First-principles data

FeGa4Al (I4/mcm), Ge substituting for Al, 1 in 4 by DFT (PBEsol) -> density of states N(E) averaged over approximately E_F ± 0.4 eV 0.600 states/eV per atom, spin polarisation in the vicinity of the Fermi level -7.35 %, net spin magnetization integrated over the cell 0.743 Bohr magnetons, largest local magnetic moment (spin contribution) 0.198 Bohr magnetons
rhombohedral Ag2 As2 Ca1 Li2 (R3̄m) by MS-B86bl -> density of states N(E) averaged over approximately E_F ± 0.4 eV 0.105 states/eV per atom
triclinic Co1 Ge5 Pd2 Sb3 (P1) by HSE06 hybrid DFT -> density of states N(E) averaged over approximately E_F ± 0.4 eV 0.290 states/eV per atom
Sr4MoO6 (R-3c) by DFT (PBEsol) -> density of states N(E) averaged over approximately E_F ± 0.4 eV 0.313 states/eV per atom, spin polarisation in the vicinity of the Fermi level 75.50 %, largest local magnetic moment (spin contribution) 1.075 Bohr magnetons
trigonal Ga1 In5 Se2 Te4 (P3m1) by HSE06 hybrid DFT -> density of states N(E) averaged over approximately E_F ± 0.4 eV 0.358 states/eV per atom
monoclinic Cu1 Sc4 Te1 (P2₁/m) by HSE06 hybrid DFT -> density of states N(E) averaged over approximately E_F ± 0.4 eV 0.677 states/eV per atom
monoclinic Ca3 Mg7 Zn2 (C2/m), neutral hydrogen interstitial defect, 36 atoms/cell by BEEF-vdW (remark: doubtful: the cell, or its vacuum, may be too small for this result) -> density of states N(E) averaged over approximately E_F ± 0.4 eV 0.567 states/eV per atom
Sc4IrCoNi2 (R-3m), Hf substituting for Sc (8-fold site), 1 in 16 by r2SCAN meta-GGA -> density of states N(E) averaged over approximately E_F ± 0.4 eV 0.617 states/eV per atom